monoclinic ordered Sn0.25Ge0.75O2 (P2/m, No. 10), substitutional Zr on the Sn site (Zr_{Sn}), substitution level 1/4 by PET-MAD-S 1.6 (machine-learned potential) → substitution energy -5.08 eV
monoclinic GaAlNSb (0 1 0) (Cc, No. 9), 7.5 Å slab by hybrid DFT (HSE06) → surface energy 0.62 J/m2